With PET-OMAD-S (machine-learned potential), we obtain for WMoIrPt [Pmmm] (remark: without LO-TO splitting) a top optical phonon of 190 cm-1.
With DFT-PBEsol, we obtain for Ag$_{2}$SrI$_{4}$ [C2/m] (remark: without LO-TO splitting) a top optical phonon of 137 cm-1.
With SOGGA, we obtain for BiSb3 [R-3m] (remark: without LO-TO splitting) a top optical phonon of 133 cm-1.
With DFT-PBEsol, we obtain for pyrochlore Sc$_{2}$Si$_{2}$O$_{7}$ (remark: without LO-TO splitting) a top optical phonon of 859 cm-1.
Calculations on In4Al3Sb3As4 [R3m] with DFT-r2SCAN (remark: without LO-TO splitting) yield a top optical phonon of 358 cm-1.
With DFT-PBEsol, we obtain for Mg$_{4}$ZnCdO$_{6}$ [C2/m] (remark: without LO-TO splitting) a top optical phonon of 603 cm-1.
Calculations on Cd$_{2}$OSe [P3m1] (at 1 GPa) with rev-vdW-DF2 (remark: without LO-TO splitting) yield a top optical phonon of 394 cm-1.
Calculations on VCu$_{2}$Zn [P4/mmm] with MACE-MPA-0 (machine-learned potential) (remark: without LO-TO splitting) yield a top optical phonon of 244 cm-1.
Calculations on Ta$_{4}$Nb$_{4}$NiPd$_{3}$ [I4mm] (at 1.5 GPa) with PET-OMAD-S (machine-learned potential) (remark: without LO-TO splitting) yield a top optical phonon of 226 cm-1.
With MACE-MPA-0+D3(BJ) (machine-learned potential), we obtain for In$_{2}$Al$_{5}$As$_{6}$Sb [R3m] (-0.75% biaxial strain in the (0001) plane) (remark: without LO-TO splitting) a top optical phonon of 361 cm-1.
Calculations on Mg6SSe2Te3 [Pm] with MACE-MPA-0 (machine-learned potential) (remark: without LO-TO splitting) yield a top optical phonon of 310 cm-1.
With PET-MAD-S 1.6 (machine-learned potential), we obtain for Hf$_{2}$RuN$_{3}$ [Immm] (remark: without LO-TO splitting) a top optical phonon of 563 cm-1.